Simulation summary

HSE gives Ge2 N4 O1 S1 Si2 (Cm, no. 8) (superlattice period 2 + 2) a mean distance from Ge to its 3 nearest neighbours of 1.813 Å and a mean distance from Si to its 3 nearest neighbours of 1.724 Å.